K2MgSnO4 in P2/c, #13 / HSE06 hybrid DFT / volume per atom 13.4 A^3/atom
LuNi3 in Pm-3m, #221 / r2SCAN meta-GGA / volume per atom 13.3 A^3/atom
Sr2GaSbO6 in I4/m / r2SCAN meta-GGA / volume per atom 12.2 A^3/atom
Rb9NaCu2O6 in C2/m, #12 / r²SCAN+rVV10 / volume per atom 23.2 A^3/atom
Cu3Ag17 in P1, #1 / r²SCAN+rVV10 / volume per atom 16.2 A^3/atom
Ba3GaSe5 in C2/m, #12 / r²SCAN+rVV10 / volume per atom 30.9 A^3/atom
Cu4Si4As4SeS3 in Pm, #6 / HSE06 hybrid DFT / volume per atom 19.7 A^3/atom
Ag4AuRu3(SO4)8 in C2/m, #12 / r2SCAN meta-GGA / volume per atom 13.1 A^3/atom